Li6NBr3 in Fm-3m
functional: r2SCAN meta-GGA
avg. Bader vol. (Li): 4.0 Å3
avg. Bader vol. (N): 28.8 Å3
avg. Bader vol. (Br): 42.4 Å3

SeTi2 in C2/m, No. 12
functional: r2SCAN meta-GGA
avg. Bader vol. (Ti): 14.2 Å3
avg. Bader vol. (Se): 26.6 Å3

TbCuW2O8 in P-1
functional: r2SCAN meta-GGA
avg. Bader vol. (Tb): 13.6 Å3
avg. Bader vol. (Cu): 12.8 Å3
avg. Bader vol. (W): 9.1 Å3
avg. Bader vol. (O): 13.0 Å3

Ba2GaGe3 in Fmmm, No. 69
functional: r2SCAN meta-GGA
avg. Bader vol. (Ba): 28.8 Å3
avg. Bader vol. (Ga): 24.2 Å3
avg. Bader vol. (Ge): 28.6 Å3

Mn4Rh5Zn in P4/mmm, No. 123
functional: r2SCAN meta-GGA
avg. Bader vol. (Mn): 10.3 Å3
avg. Bader vol. (Rh): 17.1 Å3
avg. Bader vol. (Zn): 10.7 Å3

silver antimony selenide in C2/c, No. 15
functional: r2SCAN+rVV10
avg. Bader vol. (Ag): 20.5 Å3
avg. Bader vol. (Sb): 23.9 Å3
avg. Bader vol. (Se): 27.1 Å3

Ba2AmSbO6 in R-3
functional: r2SCAN meta-GGA
avg. Bader vol. (Ba): 23.3 Å3
avg. Bader vol. (Am): 16.8 Å3
avg. Bader vol. (Sb): 8.9 Å3
avg. Bader vol. (O): 14.1 Å3

Mg2SeTe in R3m, No. 160
functional: r2SCAN+rVV10
avg. Bader vol. (Mg): 7.2 Å3
avg. Bader vol. (Te): 55.5 Å3
avg. Bader vol. (Se): 48.4 Å3